Calculated properties

Task: estimate the r2SCAN meta-GGA result for a BaCa2MnPHF4(01-12) slab (R3m, no. 160) (remark: may be polar).
Answer: surface energy 0.63 J/m2

Task: estimate the r2SCAN+rVV10 result for the (001) surface of K3TiMn2P3S (Cm) (remark: may be polar).
Answer: surface energy 0.36 J/m2

Q: What does r2SCAN meta-GGA give for a Co3Ni24Ge5(111) slab (Pm-3m, no. 221)?
A: The surface energy is 1.85 J/m2.

Experimentally, Co (β (HCP), P63/mmc) has a mean surface energy of 2.1 J/m².
Q: What does r2SCAN meta-GGA give for an alpha-cobalt(20-21) slab (P6_3/mmc, no. 194)?
A: The surface energy is 2.53 J/m2.

Q: What does r2SCAN meta-GGA give for a K3BiO4(010) slab (P2/c, no. 13)?
A: The surface energy is 0.38 J/m2.

Task: estimate the r2SCAN meta-GGA result for a zinc titanium nitride(01-11) slab (P3m1, no. 156) (remark: may be polar).
Answer: surface energy 1.52 J/m2

Task: estimate the r2SCAN meta-GGA result for the (101) surface of BaCdSbCl (P4/nmm).
Answer: surface energy 0.39 J/m2

Q: What does r2SCAN meta-GGA give for a Ta12W12Os5Au3(111) slab (Im-3, no. 204)?
A: The surface energy is 3.14 J/m2.

Q: What does r2SCAN+rVV10 give for a Tl5Te2I(001) slab (I4/mcm, no. 140)?
A: The surface energy is 0.27 J/m2.

Task: estimate the r2SCAN meta-GGA result for a ZrTiVMn3(01-12) slab (R3m, no. 160).
Answer: surface energy 2.15 J/m2

Q: What does r2SCAN meta-GGA give for a sodium hexafluoroantimonate(11-26) slab (R-3, no. 148)?
A: The surface energy is 0.22 J/m2.

Q: What does r2SCAN meta-GGA give for a NbWFe4(10-13) slab (P6_3mc, no. 186)?
A: The surface energy is 2.80 J/m2.

Task: estimate the r2SCAN+U result for a NiPdCl4(10-2) slab (P2/m, no. 10).
Answer: surface energy 0.13 J/m2

Q: What does r2SCAN meta-GGA give for the (102) surface of CO2 (P42/mnm)?
A: The surface energy is 0.06 J/m2.

Task: estimate the r2SCAN+D4 result for a GaSbPo2(0001) slab (R-3m, no. 166).
Answer: surface energy 0.37 J/m2

Task: estimate the r2SCAN+rVV10 result for a HgGa2SnAs4(102) slab (I-4, no. 82).
Answer: surface energy 0.70 J/m2

Q: What does r2SCAN meta-GGA give for a Ni8Be3AlSi4(01-12) slab (R3, no. 146) (without spin polarization)?
A: The surface energy is 2.06 J/m2.

Task: estimate the r2SCAN meta-GGA result for the (20-1) surface of Ce6Fe2Ga (C2/m).
Answer: surface energy 0.92 J/m2

Task: estimate the r2SCAN meta-GGA result for a BeB2C2(100) slab (Pnnm, no. 58) (remark: perhaps lowered by a distortion).
Answer: surface energy 0.55 J/m2

Q: What does r2SCAN meta-GGA give for the (331) surface of MgBeSi (F-43m)?
A: The surface energy is 1.17 J/m2.

Q: What does r2SCAN meta-GGA give for a CuBS2(101) slab (C222, no. 21)?
A: The surface energy is 0.28 J/m2.

Task: estimate the r2SCAN meta-GGA result for a NdW2O7(100) slab (Cmcm, no. 63).
Answer: surface energy 0.10 J/m2

Task: estimate the r2SCAN+rVV10 result for a NiTe3O8(100) slab (Ia-3, no. 206) (without spin polarization).
Answer: surface energy 0.87 J/m2

Q: What does r2SCAN meta-GGA give for a Cd7Cr22S40(100) slab (C2, no. 5) (remark: may be polar)?
A: The surface energy is 0.80 J/m2.

Task: estimate the r2SCAN+rVV10 result for a NaTlBr4(110) slab (P2_12_12_1, no. 19).
Answer: surface energy 0.18 J/m2

Task: estimate the r2SCAN meta-GGA result for a MgHf2O5(100) slab (Cmcm, no. 63).
Answer: surface energy 1.13 J/m2

Task: estimate the r2SCAN meta-GGA result for a Cs3Ag2AuBi2(001) slab (C2/m, no. 12).
Answer: surface energy 0.15 J/m2

Q: What does r2SCAN+rVV10 give for a BiTaCl8(101) slab (Pnma, no. 62)?
A: The surface energy is 0.09 J/m2.

Q: What does DFT (PBEsol) give for a V12Cu3Ga4AlN4(3-2-12) slab (R3, no. 146)?
A: The surface energy is 2.68 J/m2.

Q: What does r2SCAN+rVV10 give for the (100) surface of tetragonal WO3 (P4/ncc)?
A: The surface energy is 0.85 J/m2.

Task: estimate the r2SCAN meta-GGA result for a beryllium carbide(0001) slab (P6_3mc, no. 186).
Answer: surface energy 0.50 J/m2

Task: estimate the r2SCAN+U result for a nickel orthotitanate(100) slab (Fd-3m, no. 227).
Answer: surface energy 1.55 J/m2